Computed values

| Crystal | Symmetry | Case | Functional | Remark | Result |
|---|---|---|---|---|---|
| In3AlAs2Sb2 | P3m1 | - | GAM | - | elastic stiffness constant C44 18.89 GPa; Poisson's ratio (Voigt–Reuss–Hill average) 0.254; H_V (empirical estimate) 3.286 GPa; longitudinal acoustic velocity (polycrystalline average) 3.693 km/s; isotropic aggregate V_S 2.122 km/s; Debye characteristic temperature from elastic data 219.1 K |
| PtNi3Al4 | Im-3m | - | HSE06 | - | ΔH_f -0.8 eV/atom |
| MgPb3SnS5 | R3m | -3.6% uniaxial strain along [0001] | PET-OMAD-S (machine-learned potential) | without LO-TO splitting | ω_max(Γ) 275 cm-1 |
| SrMgInAl2 | Imm2 | - | r²SCAN | - | λ 0.240; mean free path of electrons at 300 K 16.74 nm |
| MnAlH6 | R-3 | - | PBEsol | - | lowest optical phonon frequency at Γ (imaginary shown as negative) 155.9 cm-1 |
| LaCuO3 | Ama2 | - | SevenNet-l3i5 (machine-learned potential) | without LO-TO splitting | ω_max(Γ) 618 cm-1 |
| InNi2Si2 | I4/mmm | on the lattice of MgNi2Si2 | WC | - | DOS within ~0.2 eV of E_F 0.533 states/eV per atom |
| Cs2Na2TiTe4 | C222 | - | r²SCAN | - | theoretical minimum direct band gap 1.612 eV |